First-principles data

## gas-phase DEA pathway from SnF4(OH2) to F plus a SnF3(OH2)⁻ ion consisting of weakly bound subunits
ωB97M-V//ωB97X-D3(BJ) results
remark: not checked against measurements
thermochemical threshold at 0 K: 0.52 eV

## the gas-phase dissociative ionization e⁻ + CrOCl → CrO⁺ + Cl + 2 e⁻
r²SCAN-D4//ωB97X-D3(BJ) results
remark: not checked against measurements
thermochemical threshold at 0 K: 12.82 eV

## the gas-phase dissociative electron attachment e⁻ + WCl5(NEtMe) → WCl5 + NEtMe⁻
PBE0-D3(BJ)//ωB97X-D3(BJ) results
remark: not checked against measurements
thermochemical threshold at 0 K: 1.60 eV

## gas-phase dissociative electron attachment e⁻ + TiCl3(OEt) → TiCl3 + OEt⁻
r²SCAN-D4//ωB97X-D3(BJ) results
remark: not checked against measurements
thermochemical threshold at 0 K: 2.67 eV

## Cl atom elimination from HfCl2(OH) upon gas-phase electron capture to leave the HfCl(OH)⁻ anion
B2GP-PLYP-D3(BJ)//ωB97X-D3(BJ) results
remark: not checked against measurements
thermochemical threshold at 0 K: 4.39 eV

## the gas-phase dissociative ionization e⁻ + Hthd → (CH3)3CC(O)CHC(OH)C(CH2)(CH3)2 + H⁺ + 2 e⁻, parent molecule: 2,2,6,6-tetramethyl-3,5-heptanedione (enol)
r²SCAN-D4//ωB97X-D3(BJ) results
thermochemical threshold at 0 K: 17.72 eV

## the gas-phase dissociative ionization e⁻ + Si2H5(NiPr2) → SiH3SiHN(CH(CH3)2)2 + H⁺ + 2 e⁻, parent molecule: (diisopropylamino)disilane
ωB97M-V//ωB97X-D3(BJ) results
remark: not checked against measurements
thermochemical threshold at 0 K: 17.09 eV

## gas-phase ion-pair formation e⁻ + IrCp(C2H4) → IrCp⁻ + C2H4⁺ + e⁻
CCSD(T)//ωB97X-D3(BJ) results
remark: not checked against measurements
thermochemical threshold at 0 K: 12.18 eV

## gas-phase dissociative ionization e⁻ + HfCl4(py) → HfCl3(py)⁺ + Cl + 2 e⁻, py: pyridine
PBE0-D3(BJ)//ωB97X-D3(BJ) results
remark: not checked against measurements
thermochemical threshold at 0 K: 10.28 eV

## gas-phase dissociative ionization e⁻ + Si(tBu)Cl3 → SiCl3⁺ + tBu + 2 e⁻
ωB97M-V//ωB97X-D3(BJ) results
remark: not checked against measurements
thermochemical threshold at 0 K: 11.48 eV

## electron-impact polar dissociation of HfI gas to I⁻ + Hf⁺
ωB97M-V//ωB97X-D3(BJ) results
remark: not checked against measurements; spin-contaminated; an atom's spin-orbit lowering may be too small
thermochemical threshold at 0 K: 6.87 eV

## gas-phase DEA pathway from Si(SiH3)Cl2 to the fragment anion SiH3⁻ and its neutral counterpart SiCl2
PBE0-D3(BJ)//ωB97X-D3(BJ) results
remark: not checked against measurements
thermochemical threshold at 0 K: 0.38 eV

## gas-phase dissociative ionization e⁻ + SnH3(SMe) → SnH2(SMe) + H⁺ + 2 e⁻
r²SCAN-D4//ωB97X-D3(BJ) results
remark: not checked against measurements
thermochemical threshold at 0 K: 16.54 eV

## reaction W(CO)(NO)(g) + e⁻ → W(NO)⁻(g) + CO(g)
ωB97M-V//ωB97X-D3(BJ) results
remark: not checked against measurements; a ground state's spin is unsure; spin-contaminated
thermochemical threshold at 0 K: -0.36 eV

## electron-induced loss of a singly charged hydrogen cation from gas-phase ZnH(OH) leaving neutral Zn(OH) and 2 free electrons
ωB97M-V//ωB97X-D3(BJ) results
remark: not checked against measurements
thermochemical threshold at 0 K: 16.95 eV

## gas-phase electron-impact dissociative ionization e + C2Cl4 → CCl2CCl⁺ + Cl + 2e, parent molecule: tetrachloroethylene
PBE0-D3(BJ)//ωB97X-D3(BJ) results
thermochemical threshold at 0 K: 12.55 eV

## gas-phase dissociative attachment of an electron to [CuBr]2 (ionic fragment: CuBr⁻, neutral fragment: CuBr)
r²SCAN-D4//ωB97X-D3(BJ) results
remark: not checked against measurements
thermochemical threshold at 0 K: 0.89 eV

## gas-phase electron-impact dissociative ionization e + CoHCl2 → CoCl2⁺ + H + 2e
B2GP-PLYP-D3(BJ)//ωB97X-D3(BJ) results
remark: not checked against measurements; spin-contaminated
thermochemical threshold at 0 K: 11.46 eV

## electron-induced loss of a singly charged oxygen cation from gas-phase SiO(OH) leaving neutral Si(OH) and 2 free electrons
B2GP-PLYP-D3(BJ)//ωB97X-D3(BJ) results
remark: not checked against measurements
thermochemical threshold at 0 K: 19.33 eV

## gas-phase ion-pair formation e⁻ + Mg(NH2)(NEt2) → Mg(NEt2)⁺ (rearranged) + NH2⁻ + e⁻
ωB97M-V//ωB97X-D3(BJ) results
remark: not checked against measurements
thermochemical threshold at 0 K: 9.51 eV

## the gas-phase dissociative ionization e⁻ + GeMe2(tBu) → GeMe(tBu)⁺ + CH3 + 2 e⁻
B2GP-PLYP-D3(BJ)//ωB97X-D3(BJ) results
remark: not checked against measurements
thermochemical threshold at 0 K: 9.48 eV

## the gas-phase dissociative electron attachment e⁻ + TaF5(py) → TaF5⁻ + pyridine, py: pyridine
B2GP-PLYP-D3(BJ)//ωB97X-D3(BJ) results
remark: not checked against measurements
thermochemical threshold at 0 K: 0.45 eV

## gas-phase dissociative ionization e⁻ + NMe3 → CH2NMe2⁺ + H + 2 e⁻, parent molecule: trimethylamine
r²SCAN-D4//ωB97X-D3(BJ) results
thermochemical threshold at 0 K: 9.37 eV

## OH⁺ + GaCl + 2e⁻ fragmentation channel of gas-phase GaCl(OH) under electron impact
B2GP-PLYP-D3(BJ)//ωB97X-D3(BJ) results
remark: not checked against measurements
thermochemical threshold at 0 K: 15.00 eV